Calculated properties

At the level of a mean-field microkinetic model on rev-vdW-DF2 (worse than guessing on published processes), thermal ALD of Ir on Ir(211) from Ir(cod)Cp, then O3 (doses: 10 Pa for 2 s then 100 Pa for 10 s, with 5 s purges, cod: 1,5-cyclooctadiene) (remark: this model missed its lab check; every site acts as a step edge in the model; the precursor already loosens a ligand as it lands; the model has no sink for the precursor's carbon, so any that stays limits growth; crowding rests on a rough rule; saturation is unsure, as dense layers rebuild the surface; no growth of Ir, with solid IrO2 favoured; that may be false, as this functional puts deposition too far uphill; not yet steady) shows a net Ir growth per cycle at 100 °C of 0.023 atoms/nm².